First-principles data

According to r2SCAN+rVV10, Mg2In4Se3S5 [R3m] has a crystallographic density Dx of 4.56 g/cm³, an E_hull (compound itself excluded from the hull) of 23 meV atom⁻¹ and a cohesive energy (E_coh) of 3.68 eV per atom.

According to r2SCAN+U, KBaCuO3 [Pbca] has a crystallographic density Dx of 4.41 g/cm³ and an E_hull (compound itself excluded from the hull) of 83 meV atom⁻¹.

At the DFT-r2SCAN level, Sc3BN [Imm2] shows a crystallographic density Dx of 3.36 g/cm³, an E_hull (compound itself excluded from the hull) of 237 meV atom⁻¹, a cohesive energy (E_coh) of 5.53 eV per atom and a N(EF) of 0.39 per eV per atom.

In experiments on B6As (R-3m), the density is 3.59 g/cm³ (boron carbide type, rhombohedral, 300 K, pycnometric). At the r2SCAN+rVV10 level, boron subarsenide (B6As) [R-3m] shows a crystallographic density Dx of 3.61 g/cm³, an E_hull (compound itself excluded from the hull) of -178 meV atom⁻¹ and a cohesive energy (E_coh) of 6.05 eV per atom.

According to rev-vdW-DF2, NH4MgF3 [P-4m2] has a crystallographic density Dx of 2.41 g/cm³ and an E_hull (compound itself excluded from the hull) of 1 meV atom⁻¹.

According to r2SCAN+rVV10, AgPb3 [P4/mmm] has a crystallographic density Dx of 11.34 g/cm³, an E_hull (compound itself excluded from the hull) of 47 meV atom⁻¹, a cohesive energy (E_coh) of 3.07 eV per atom and a N(EF) of 0.38 per eV per atom.

According to r2SCAN+rVV10, BaInTeI [R3m] has a crystallographic density Dx of 4.86 g/cm³, an E_hull (compound itself excluded from the hull) of 130 meV atom⁻¹ and a cohesive energy (E_coh) of 3.48 eV per atom.

At the DFT-r2SCAN level, W2OsIr [Pmm2] shows a crystallographic density Dx of 20.85 g/cm³, an E_hull (compound itself excluded from the hull) of 99 meV atom⁻¹, a cohesive energy (E_coh) of 7.88 eV per atom and a N(EF) of 0.86 per eV per atom.

According to r2SCAN+rVV10, Tl4Si2Te5Se [P21] has a crystallographic density Dx of 6.92 g/cm³, an E_hull (compound itself excluded from the hull) of 10 meV atom⁻¹ and a cohesive energy (E_coh) of 3.16 eV per atom.

Measurements on Y2Si2O7 (C2/m) find a density of 4.05 g/cm³ (keiviite, monoclinic, thortveitite group). At the DFT-r2SCAN level, thortveitite-type yttrium pyrosilicate shows a crystallographic density Dx of 4.01 g/cm³ and a cohesive energy (E_coh) of 6.91 eV per atom.

At the DFT-r2SCAN level, SrPt4P6 [C2/c] shows a crystallographic density Dx of 9.15 g/cm³, an E_hull (compound itself excluded from the hull) of -25 meV atom⁻¹ and a cohesive energy (E_coh) of 5.01 eV per atom.

At the r2SCAN+U level, Cu4Co3AlO8 [P63/mmc] shows a crystallographic density Dx of 6.17 g/cm³ and an E_hull (compound itself excluded from the hull) of -3 meV atom⁻¹.

According to DFT-r2SCAN, CoTi2NbS6 [R-3] has a crystallographic density Dx of 4.23 g/cm³, an E_hull (compound itself excluded from the hull) of 41 meV atom⁻¹, a cohesive energy (E_coh) of 5.12 eV per atom and a N(EF) of 0.40 per eV per atom.

According to DFT-r2SCAN, elpasolite Cs2NaLaF6 has a crystallographic density Dx of 4.55 g/cm³ and a cohesive energy (E_coh) of 4.70 eV per atom.

According to DFT-r2SCAN, Nb3C4 [Pm-3m] has a crystallographic density Dx of 6.31 g/cm³, an E_hull (compound itself excluded from the hull) of 661 meV atom⁻¹, a cohesive energy (E_coh) of 7.00 eV per atom and a N(EF) of 0.55 per eV per atom.

In experiments on TaO2 (phase not stated), the density is 10 g/cm³ (tetragonal). At the DFT-r2SCAN level, TaO2 [I41/amd] shows a crystallographic density Dx of 10.04 g/cm³, an E_hull (compound itself excluded from the hull) of 113 meV atom⁻¹, a cohesive energy (E_coh) of 7.32 eV per atom and a N(EF) of 0.21 per eV per atom.

At the DFT-r2SCAN level, Ta3SbS6 [P-62m] shows a crystallographic density Dx of 6.96 g/cm³, an E_hull (compound itself excluded from the hull) of 58 meV atom⁻¹, a cohesive energy (E_coh) of 5.40 eV per atom and a N(EF) of 0.09 per eV per atom.

According to DFT-PBEsol, ScFeCo4ZnGa [I41md] has a crystallographic density Dx of 8.27 g/cm³, an E_hull (compound itself excluded from the hull) of 34 meV atom⁻¹ and a N(EF) of 0.30 per eV per atom.

At the rev-vdW-DF2 level, MgAs2Br2 [R-3m] shows a crystallographic density Dx of 4.17 g/cm³ and an E_hull (compound itself excluded from the hull) of 37 meV atom⁻¹.

At the DFT-r2SCAN level, MgZn3Sb4 [P21] shows a crystallographic density Dx of 5.78 g/cm³, an E_hull (compound itself excluded from the hull) of 32 meV atom⁻¹ and a cohesive energy (E_coh) of 2.18 eV per atom.

According to DFT-r2SCAN, Pt2Cu5Be5 [P4/nmm] has a crystallographic density Dx of 9.89 g/cm³, an E_hull (compound itself excluded from the hull) of 22 meV atom⁻¹, a cohesive energy (E_coh) of 4.48 eV per atom and a N(EF) of 0.29 per eV per atom.

According to r2SCAN+rVV10, Ti3Ru3AsP2 [Pnma] has a crystallographic density Dx of 7.68 g/cm³, an E_hull (compound itself excluded from the hull) of 8 meV atom⁻¹, a cohesive energy (E_coh) of 6.01 eV per atom and a N(EF) of 0.72 per eV per atom.

According to DFT-r2SCAN, SiC3 [P63mc] has a crystallographic density Dx of 2.40 g/cm³, an E_hull (compound itself excluded from the hull) of 704 meV atom⁻¹ and a cohesive energy (E_coh) of 6.32 eV per atom.

At the DFT-r2SCAN level, NaAl4W3Re4O27 [P21] shows a crystallographic density Dx of 6.11 g/cm³, an E_hull (compound itself excluded from the hull) of 56 meV atom⁻¹, a cohesive energy (E_coh) of 6.05 eV per atom and a N(EF) of 0.17 per eV per atom.

At the DFT-r2SCAN level, Ru2Ir2BeSi2 [Pnma] shows a crystallographic density Dx of 12.49 g/cm³, a cohesive energy (E_coh) of 6.31 eV per atom and a N(EF) of 0.351 per eV per atom.

At the DFT-r2SCAN level, Li2MgNb4O8 [P2/m] shows a crystallographic density Dx of 5.80 g/cm³, an E_hull (compound itself excluded from the hull) of 5 meV atom⁻¹ and a cohesive energy (E_coh) of 6.22 eV per atom.

According to DFT-r2SCAN, Zr3O4 [P-4m2] has a crystallographic density Dx of 6.81 g/cm³, an E_hull (compound itself excluded from the hull) of 67 meV atom⁻¹, a cohesive energy (E_coh) of 7.24 eV per atom and a N(EF) of 0.16 per eV per atom.

According to DFT-r2SCAN, Ra2ThAu6 [P6/mmm] has a crystallographic density Dx of 12.34 g/cm³, an E_hull (compound itself excluded from the hull) of 19 meV atom⁻¹, a cohesive energy (E_coh) of 3.99 eV per atom and a N(EF) of 0.65 per eV per atom.

According to r2SCAN+rVV10, Sc2OsC2 [Pnma] has a crystallographic density Dx of 7.47 g/cm³, an E_hull (compound itself excluded from the hull) of -11 meV atom⁻¹, a cohesive energy (E_coh) of 7.06 eV per atom and a N(EF) of 0.50 per eV per atom.

At the DFT-r2SCAN level, Ca3Ta2O8 [I41/a] shows a crystallographic density Dx of 5.93 g/cm³, an E_hull (compound itself excluded from the hull) of 25 meV atom⁻¹ and a cohesive energy (E_coh) of 6.76 eV per atom.

According to r2SCAN+rVV10, TlAgBi2SnSe2S3 [R3m] has a crystallographic density Dx of 7.20 g/cm³, an E_hull (compound itself excluded from the hull) of 30 meV atom⁻¹ and a cohesive energy (E_coh) of 3.29 eV per atom.

At the DFT-r2SCAN level, Ge2WN4 [P63/mmc] shows a crystallographic density Dx of 7.97 g/cm³ and a cohesive energy (E_coh) of 5.34 eV per atom.